Simulation summary

1. a shorted capacitor of wurtzite Al0.67Sc0.33N (0001) between Ti-ended TiN(111) electrodes, 8 cation planes thick, ordered alloy with zigzag chains of the rarer cation, rock-salt TiN strained to fit the film, abrupt single-domain model, with Pt in place of the metal of the electrode's first plane at its top interface, polarized toward the top interface: LDA on r2SCAN+rVV10 geometries (remark: not checked against measurements; the electrode is strained by up to 5.6%; an electrode reconstructed) top-interface electron barrier change from the unmodified interface 0.49 eV